Computed values

1. trigonal SiSSe (P3m1): DFT-LDA E_form -0.53 eV/atom
2. monoclinic MgCdZn2Te4 (Cm), +1.5% (001) biaxial strain: PBE+D3(BJ) me* 0.11 m0
3. orthorhombic Co2TaO4 (Imma): GGA-PBE E_form -1.51 eV/atom
4. trigonal RuWCN (P3m1): r2SCAN meta-GGA mean density of states in a window of roughly ±0.2 eV centred on EF 0.451 states/eV per atom
5. orthorhombic VNb2TaO8 (Cmm2), -0.5% (001) biaxial strain: PET-OMat-S (machine-learned potential) V/N 12.1 Å^3/atom
6. tetragonal MgZnO2 (P4/mmm), uniaxial strain ε = +1.5% along [110]: PET-OMat-S (machine-learned potential) strain energy Es 1.025 meV/atom, uniaxial tensile stress (negative in compression) 2.144 GPa
7. orthorhombic CdTe5 (Pmna): r2SCAN+D3(BJ)-ATM calculated energy gap 0.00 eV
8. trigonal GeSiO4 (P321), ε_biax = -2.4% in the (0001) plane, all other strains zero: CHGNet 0.3.0 (machine-learned potential) strain energy Es 5.156 meV/atom, ⟨σ∥⟩ (tension positive) -1.672 GPa